First-principles data

Within r2SCAN+U, Ni2HfSnO6 (space group R3) (at 600 K) is found to have a median mean free path (MFP) of heat-conducting phonons of 55 nm, a median heat-carrier speed of 3.2 km s⁻¹ and a τ_median of heat-conducting phonons of 12 ps.
CaCu₃Ga₂Sb₂O₁₂ (space group Pn3̄, cubic) (evaluated at temperature T = 300 K) was studied in DFT-r2SCAN, where its median mean free path (MFP) of heat-conducting phonons equals 58 nm, its median heat-carrier speed equals 3.8 km s⁻¹ and its τ_median of heat-conducting phonons equals 12 ps.
Within r2SCAN+U, barium iron oxide (BaFe₄O₇) (space group P6₃/m, hexagonal) (evaluated at temperature T = 600 K) is found to have a median mean free path (MFP) of heat-conducting phonons of 16 nm, a median heat-carrier speed of 3.0 km s⁻¹ and a τ_median of heat-conducting phonons of 5.8 ps.
Within r2SCAN+rVV10, indium aluminum antimonide (InAlSb₂) (space group I4̄2d, tetragonal) (evaluated at temperature T = 300 K) is found to have a median mean free path (MFP) of heat-conducting phonons of 670 nm, a median heat-carrier speed of 2.1 km s⁻¹ and a τ_median of heat-conducting phonons of 280 ps.